| crystal | system | theory | remark | energy relative to the polar Pca21 phase [meV per formula unit] |
|---|---|---|---|---|
| monoclinic P21/c ZrO2 doped with 9.38% Ge on the cation sites | stress-free, one quasi-random Zr29Ge3O64 cell | PBEsol | not checked against measurements; the polar phase is strongly distorted | -39.8 |
| monoclinic (P21/c) ZrO2 with La on 12.5% of the cation sites and compensating vacancies on 3.12% of the O sites, with the dopants filling adjacent cation planes in turn, normal to the polar phase's a axis | stress-free, Zr28La4O62 cell | r²SCAN+rVV10 | not checked against measurements; a more distorted form of the stress-free polar phase is lower | -14.3 |
| tetragonal (P42/nmc) Hf0.5Zr0.5O2 with Ga on 12.5% of the cation sites and Ta on 12.5% of the cation sites | stress-free, one quasi-random Hf12Zr12Ga4Ta4O64 cell | HSE06 on r²SCAN+rVV10 geometries | the same calculation in r2SCAN+rVV10 missed its lab check | -9.6 |
| oxygen-deficient antipolar Pbca HfO2 with cation fractions of 3.12% Y and 3.12% Sc compensated by vacancies at 1.56% of the oxygen positions | stress-free, one quasi-random Hf30YScO63 cell | LDA | not checked against measurements | -14.1 |
| non-polar orthorhombic (Pbcn) HfO2 with V on 12.5% of the cation sites and charge-compensating vacancies on 3.12% of the cation sites | stress-free, one quasi-random Hf27V4O64 cell | r2SCAN | not checked against measurements | -18.0 |
| Hf0.5Zr0.5O2, tetragonal, S.G. P42/nmc, cation sites 6.25% Lu and 6.25% Ta | stress-free, one quasi-random Hf14Zr14Lu2Ta2O64 cell | LDA | the same calculation in r2SCAN+rVV10 missed its lab check | 33.5 |
| monoclinic P21/c ZrO2 with 6.25% anion-site N doping and 3.12% of O sites vacant for charge compensation | stress-free, Zr32O58N4 cell | HSE06 on r²SCAN+rVV10 geometries | not checked against measurements; the polar phase is strongly distorted; a more distorted form of the stress-free polar phase is lower | -86.6 |
| nonpolar orthorhombic Pbcn HfO2 co-doped with 6.25 cat.% Al and 3.12 cat.% Ti and charge-compensated by vacancies on 1.56% of the oxygen sites | stress-free, one quasi-random Hf29Al2TiO63 cell | r²SCAN+rVV10 | not checked against measurements | 45.0 |